DFT results

CSe2 (carbon diselenide) (space group P-3m1); r2SCAN+rVV10; calculated density 5.604 g/cm^3; average nearest-neighbor distance 2.250 Å; lattice constant a 3.086 Å; unit cell dimension c 6.106 Å; shortest C–X distance (X any atom) 2.250 Å
Ga2B2NP3 (space group P3m1); DFT-r2SCAN; calculated density 3.905 g/cm^3; average nearest-neighbor distance 2.022 Å; lattice constant a 3.404 Å; unit cell dimension c 11.36 Å; average of the 4 shortest interatomic distances from the B site 2.023 Å
Sn2GeC5 (space group Amm2); DFT-r2SCAN; calculated density 6.254 g/cm^3; average nearest-neighbor distance 1.838 Å; lattice constant a 3.271 Å; cell length b 6.406 Å; unit cell dimension c 9.380 Å; average of the 4 shortest interatomic distances from the C site 1.960 Å
HfNbVTe6 (space group P3m1); rev-vdW-DF2; calculated density 7.461 g/cm^3; average nearest-neighbor distance 2.798 Å; lattice constant a 3.759 Å; unit cell dimension c 19.79 Å; average of the 6 shortest interatomic distances from the Nb site 2.819 Å